optB88-vdW//rev-vdW-DF2 gives the reaction Al(iPr-amd)* → Al* + iPr-amd* on Al-terminated θ-CuAl2(001) (iPr-amd: N,N'-diisopropylacetamidinate) (remark: the same calculation in rev-vdW-DF2 missed its lab check; no saddle, as the path falls straight to the products) a forward barrier on the proposed reaction coordinate, measured from the adsorbed reactant of 0.39 eV.
B2GP-PLYP-D3(BJ)//ωB97X-D3(BJ) predicts that the gas-phase dissociative ionization e⁻ + GeF4(PMe3) → GeF3(PMe3) + F⁺ + 2 e⁻ (remark: not checked against measurements) has a 0 K thermochemical threshold energy of 22.60 eV.
r2SCAN on r2SCAN+rVV10 geometries predicts that La dopant on the Hf site at the 180° (010) domain wall in orthorhombic Pca2_1 HfO2 (with the tetragonal pattern kept and the polar layers in register, at -1% biaxial strain across the polar axis, charge -1, defect at (0, 0, 0) of the non-polar parent's cell, one defect per 53 Å² of wall, wall moving with oxygen staying in its cation tetrahedron) (remark: not checked against measurements; the wall slides freely from some places; uncorrected for its images' field, which can attract the wall) has an E_a for the wall step through the defect, easier direction of 0.026 eV, an activation energy for the domain wall to step through the defect (harder direction) of 0.549 eV, a largest overall uphill energy for the domain wall to get past the defect, easier of the two directions of 0.506 eV and an overall DW propagation barrier across the defect site (harder direction) of 0.753 eV.
a mean-field microkinetic model on r2SCAN+rVV10//rev-vdW-DF2 (worse than guessing on published processes) gives thermal atomic layer deposition of NiSi2 from sequential pulses of allyl(cyclopentadienyl)nickel(II) and SiH3N(CH3)2 on the Si-terminated NiSi2(111) surface (doses: 10 Pa for 2 s then 100 Pa for 10 s, with 5 s purges) (remark: this model missed its lab check; growth from the precursor alone may be false; the model has no sink for the precursor's carbon, so any that stays limits growth; self-limited growth, off the film's composition; the amount may depend on the film's assumed reach) a net per-cycle Ni growth at 100 °C of 7.1 atoms/nm² and a net per-cycle Si growth at 100 °C of 4.5 atoms/nm².
ωB97M-V//ωB97X-D3(BJ) predicts that the SiCl + Cl⁺ + 2e⁻ channel in the electron ionization of gas-phase SiCl2 (remark: not checked against measurements) has a 0 K thermochemical threshold energy of 17.53 eV.
LAK on r2SCAN geometries gives an O atom (neighbours Ga at 1.85 Å (which has 4 O), Zn at 1.92 Å (4 O), Zn at 2.15 Å (4 O), Zn at 2.19 Å (4 O); 3.6 Å from the defect) at an O vacancy holding one H (charge -1; as H on metal; the missing O was bonded to 1 In, 1 Ga and 1 Zn; nearest metals Ga at 1.8 Å, Zn at 2.0 Å, In at 2.5 Å, Zn at 3.0 Å and Zn at 3.3 Å) in amorphous In-Ga-Zn oxide (In:Ga:Zn = 2:1:2) (remark: such values missed their lab check; a learned potential made the glass; it may ionize in a larger cell; metals trap two of the electrons, and in HSE06 such forms are almost never as stable as charge +1; includes a lasting rearrangement of the glass) a ¹⁷O quadrupole coupling C_Q (eQV_zz/h) of -3.15 MHz and a η_Q of 0.23.
r2SCAN+rVV10 predicts that a T-phase (P42/nmc) ZrO2 (101) film with 6 layers of metal ions and vacuum on both sides (indexed on a 3.6 × 3.6 × 5.2 Å cell, bare, doped with 2 Y for Zr and 1 O vacancy per 45 Å² cell, dopants in the second cation layer) (remark: not checked against measurements) has an average ECN of Y of 7.6, a mean Y bond distance of 2.324 angstrom, a mean Bader charge q_B of yttrium of 2.26 e, a d_min(Y–Y) of 3.63 angstrom, a minimum distance r_min from Y to the O vacancy site of 4.05 angstrom and a mean bond-vector change far from the dopant atoms of 0.03 angstrom.
r2SCAN ΔSCF on r2SCAN+rVV10 geometries gives a C atom (bonded to 3 H and C) of intact adsorbed EtI on OH-terminated m-HfO2(-111) (terminal OH: 2.3 nm⁻², bridging OH: 2.3 nm⁻²) (coverage 0.76 per nm²) (remark: not checked against measurements) a core-level C 1s binding-energy shift (relative to C bonded to 3 H and C in gaseous EtI) of -0.94 eV, an initial-state part of the C 1s shift (relative to C bonded to 3 H and C in gaseous EtI) of 0.15 eV and a final-state (screening) part of the C 1s shift (relative to C bonded to 3 H and C in gaseous EtI) of -1.09 eV.
one-shot HSE06 on r2SCAN+rVV10 orbitals and geometries predicts that a free-standing (110) film of 4 cation layers cut from rutile (P42/mnm) TiO2 (bare) (remark: not checked against measurements; these methods wrongly put other TiO2 phases below rutile) has an energy relative to bulk rutile (P42/mnm) of 138.1 meV per cation.
RPBE//rev-vdW-DF2 predicts that C2 adsorbed on Co/Si-terminated CoSi2(110) (remark: the same calculation in rev-vdW-DF2 missed its lab check) has an E_f (vs. CH4(g), H2(g)) of 4.38 eV.
PBE0-D3(BJ) on r2SCAN+rVV10 geometries gives the reaction Si-CH3 + H2O → Si-OH + CH4 of one molecule with one Si-CH3 bond in a-SiC:H (42 at.% H, Si40C44H60) (at one 1.89 Å bond picked for a low product, with the attacked Si bonded to 3 C and 1 Si, and the leaving C to 3 H and 1 Si at angles of 107°, 107° and 119° to the bond) (remark: the glass is a bond-switching model) a calculated band gap E_g at Γ of the pristine host (no molecule present) of 4.67 eV, a calculated zone-center band gap of the supercell with the intact molecule next to the reaction site of 4.68 eV, a calculated E_g (Γ point, TS) of 4.58 eV and a calculated Γ–Γ gap of the periodic cell in the product configuration of 4.65 eV.
ωB97M-V//ωB97X-D3(BJ) predicts that the gas-phase dissociative ionization e⁻ + Mo(NtBu)2 → Mo(NtBu) + NtBu⁺ (rearranged) + 2 e⁻ (remark: not checked against measurements; a ground state's spin is unsure) has a 0 K thermochemical threshold energy of 10.55 eV.